First-principles data

rev-vdW-DF2 run on Ir(CH2CHCH2)/Ir(211) (remark: this method missed its lab check) finished: formation energy (against Ir(s), CH4(g) and H2(g)) = 1.52 eV